DFT results

## ordered CdTe0.75Se0.25 [P-43m], nitrogen atom occupying a tellurium lattice site
r²SCAN+rVV10 with HSE06 band edges results
acceptor level (0/−) above Ev: 0.08 eV
acceptor level (0/−) below Ec: 1.36 eV